First-principles data

According to r²SCAN, monoclinic Ni2PdPt8 (#12) has a NN Ni–Pt separation of 2.61 Å and a NN Pd–Pt separation of 2.74 Å.
According to r²SCAN, trigonal Ba3N8O6P6 (#147) has a NN P–O separation of 1.53 Å, a NN P–N separation of 1.60 Å and a NN Ba–O separation of 2.74 Å.
According to r²SCAN, orthorhombic Cu3Pd13 (#38) has a NN Pd–Cu separation of 2.67 Å and a Pd–Pd nearest-neighbor distance of 2.68 Å.
According to r2SCAN+rVV10, tetragonal Cu2I4LiNa (#121) has a NN Cu–I separation of 2.62 Å, a NN Li–I separation of 2.74 Å and a NN Na–I separation of 2.97 Å.